Computed values

We ran HSE on a regular C-C bond with added H and OH near the interface of SiO2 on the polar faces of 4H-SiC (model 4) (1.1 Å deep in 4H-SiC, interface 1, Si-face (0001) 4H-SiC/SiO$_2$) (remark: one site in one model; a lower structure may be missing; the defect moves or rebonds away from this site; its depth differs with its charge; this method missed its lab check) and found that its position of the +1/0 charge transition level relative to the valence-band maximum of 4H-SiC is 0.99 eV.